First-principles data

HSEsol predicts that Mg11Hg4SnTe16 (I-42m) has a theoretical band gap of 0.84 eV.
r²SCAN+U predicts that FeMo2O4 (I4_1/amd) has a theoretical band gap of 2.58 eV.
HSEsol gives K5Pb3CuI12 (P1) a theoretical band gap of 3.33 eV.
r2SCAN gives CsU2Pt4 (Immm) a theoretical band gap of 0.00 eV.